[hybrid DFT (HSE06)] monoclinic hafnium oxide (P21/c), Ni interstitial (remark: a lower state may be missing; less sure for a partly filled d or f shell; the host's gap may be too narrow; this method missed its lab check): trap level Et − Ev (+2/+3) = 0.44 eV, trap depth Ec − Et (+2/+3) = 5.25 eV, trap level Et − Ev (+1/+2) = 2.70 eV, trap depth Ec − Et (+1/+2) = 2.99 eV, trap level Et − Ev (0/+1) = 4.55 eV, donor ionization energy (0/+1) = 1.14 eV